Crystal, Space group, Theory, Calculated band gap [eV]
Cu4ZrHf2Ge4, No. 71, HSE06, 0.00
NbKS6, No. 9, HSE06, 2.61
AgKBr4, No. 15, HSE06, 1.39
Tl3KF6, No. 14, HSE06, 4.30